Simulation summary

At the DFT-PBEsol level, Ti substituting for W at the coincidence interface of tetragonal WSi2(110) with Ti-terminated TiN(111) (one solute atom per 0.71 nm², matched at 4:9 surface cells, rotated by 0.2°, TiN strained by 1.2% and 0.4%) (remark: not checked against measurements; an idealized interface, with no sites tried inside the TiN) shows a segregation energy from a substitutional site in bulk WSi2 (negative if bound) (most stable site) of -0.01 eV.

According to RPBE, Si_W at the (211) twin boundary in C11b WSi2 (one antisite atom per 0.85 nm²) (remark: not checked against measurements) has a segregation energy from a substitutional site in bulk WSi2 (negative if bound) (most stable site) of -2.13 eV.